When a C atom (in C5H13OSi; bonded to H, O and 2 C) of the adsorbed product of the step O-SiMe2(NMe2)* + iPrOH → O-SiMe2(OiPr)* + HNMe2 (earlier: SiMe2(NMe2)2 binds at O-H and loses NMe2 as HNMe2) on α-cristobalite SiO₂ (101) with silanol number α_OH = 4.9 nm⁻² (single silanols) (surface concentration Γ = 0.61 nm⁻²) is calculated with HSE06 ΔSCF on r2SCAN+rVV10 geometries (remark: its lab check passed, but had no case like this; the product may have lower forms), the C 1s binding energy (referenced to the vacuum level of the adsorbate-free surface, calibrated to one measured line) is 292.68 eV.